Calculated properties

formula	system	method	S-C distance at the transition state (a bond that the reaction breaks) [Å]	lower bound on the transition state's imaginary frequency [cm-1]	zero-point correction to the activation barrier [eV]
bare TiN(100)	reaction 2 C8H17S* → C16H34S* + S* at a full inhibitor layer of 1-octanethiol (bound by OctSH → C8H17S* + ½ H2; 5.6 per nm²), 1.78 nm² cell	r²SCAN+rVV10	2.49	492	-0.06